r2SCAN meta-GGA gives the (11-21) surface of Ni3N (space group P6322) (ending in N over 3 Ni and, on the other side, ending in 3 Ni over N) a mean surface energy of 1.73 J/m² and a mean tensile surface stress averaged over directions of 2.3 N/m.